1. Ca₅SbP₂ [I4/mcm, #140], neutral Caᵢ, 32 atoms/cell: DFT (PBEsol) density of states within about 0.4 eV of the Fermi level 0.277 states/eV per atom
2. Hf2PdSi2 [C2/m]: DFT (r2SCAN) density of states within about 0.4 eV of the Fermi level 0.382 states/eV per atom
3. GaNiTa [P31m, #157], Ge_Ga, 1/9 substitution: HISS density of states within about 0.4 eV of the Fermi level 0.323 states/eV per atom
4. ZnAu₂PtSc₄ [R3̄m, #166], Ni_Pt, 1/4 substitution: DFT (r2SCAN) density of states within about 0.4 eV of the Fermi level 0.650 states/eV per atom
5. Ca5Ir3O12 [P-62m]: optB86b-vdW density of states within about 0.4 eV of the Fermi level 0.541 states/eV per atom
6. La2PtGe3 [Pmm2], Sr substituting for La (next to 8 Ge and 4 Pt), 1 in 8: HSE03 density of states within about 0.4 eV of the Fermi level 0.350 states/eV per atom
7. cubic perovskite FeSrO₃ [Pm3̄m, #221], Ge_Fe, doped with 25% germanium: v2-sregTM density of states within about 0.4 eV of the Fermi level 0.234 states/eV per atom, spin polarisation near the Fermi level -17.38 %, net spin moment of the cell 11.42 μB, largest spin moment on one atom 3.144 μB
8. NbSi₂C₃ [Cm, #8]: r2SCAN+SOC density of states within about 0.4 eV of the Fermi level 0.366 states/eV per atom
9. In₂Cu₂Sb [C2/m, #12], Pt_Cu, 1/12 substitution: DFT (r2SCAN) density of states within about 0.4 eV of the Fermi level 0.380 states/eV per atom
10. Sn₂Ru [I4/mcm, #140]: BLYP density of states within about 0.4 eV of the Fermi level 0.812 states/eV per atom
11. Nb2Te [P4/nmm]: vdW-DF3-opt1 density of states within about 0.4 eV of the Fermi level 0.696 states/eV per atom
12. Al₄Ca [I4/mmm, #139], Cd_Ca, 1/9 substitution: r2SCAN+SOC density of states within about 0.4 eV of the Fermi level 0.310 states/eV per atom